Computed values

When Zn(acac) adsorbed on Cu(111) (acac: acetylacetonate) is calculated with r²SCAN+rVV10//rev-vdW-DF2 (remark: the same calculation in rev-vdW-DF2 missed its lab check), the ΔE_form (ref. Zn(s), CH4(g), H2O(g), H2(g)) is 4.65 eV.
We ran HSE06 (relaxed in HSE06) on the N_O defect in a-In-Ga-Zn-O with a cation ratio of In:Ga:Zn = 5:1:6 (at an O site originally bonded to Zn at 1.97 Å, In at 2.05 Å, In at 2.12 Å, Zn at 2.33 Å, Fermi level at the conduction band minimum, against ½N2 and ½O2) (remark: a learned potential made the glass; not checked against measurements, and a related check on crystals missed; one site in one model) and found that its defect formation energy, q = +1 is 5.20 eV, its defect formation energy, q = 0 is 4.58 eV and its defect formation energy, q = -1 is 3.87 eV.
When O interstitial in 1:1:4 (In:Ga:Zn) amorphous In-Ga-Zn oxide (at a site where it rests at charge 0 as a peroxide ion, with O bonded to Ga at 1.87 Å, Zn at 2.01 Å, and O bonded to In at 2.10 Å, Ga at 2.16 Å, Fermi level at the conduction band minimum, against ½O2) is calculated with DD-PBE0 (remark: a learned potential made the glass; not checked against measurements, and a related check on crystals missed; one site in one model; includes a lasting rearrangement of the glass), the defect formation energy, q = 0 is 1.27 eV and the defect formation energy, q = -2 is -2.71 eV.
We ran r²SCAN+rVV10//rev-vdW-DF2 on BN(CH3)2 adsorbed on Mo(110) (remark: the same calculation in rev-vdW-DF2 missed its lab check) and found that its formation energy (gas-phase reference states: BH3, NH3, CH4, H2) is -0.80 eV.
We ran RPBE//rev-vdW-DF2 on CH3CNCH3 on the Si-terminated IrSi(011) surface (axes b < a < c) (remark: the same calculation in rev-vdW-DF2 missed its lab check) and found that its ΔEf (vs. CH4(g), NH3(g), H2(g)) is 3.07 eV.
We ran HSE06 hybrid DFT on an O vacancy near the interface of Hf0.5Zr0.5O2/SiO2 on Si(001) (2.2 Å into the amorphous SiO2 from interface 1, the upper (001) face of Si against SiO2, at a site bonded to 2 Si, Fermi level at the VBM of Si, against O2 molecules) (remark: one site in one model; not checked against measurements) and found that its formation energy (q = 0) is 5.46 eV.
When P2 adsorbed on Ni/Si-terminated NiSi(111) is calculated with rev-vdW-DF2 (remark: this method missed its lab check), the E_form using PH3 gas and H2 gas as references is -1.77 eV.
We ran HSE06 hybrid DFT on O-vacancy defect near the interface of an amorphous HfO2 film on amorphous InGaZnO4 (4.0 Å into a-InGaZnO4 from interface 1, 3 Ga neighbors (EF = E_VBM of a-InGaZnO4, μ set by O2 molecules)) (remark: one site in one model; not converged with the cell's size; not checked against measurements) and found that its formation energy (q = +1) is 1.70 eV and its formation energy (q = 0) is 3.74 eV.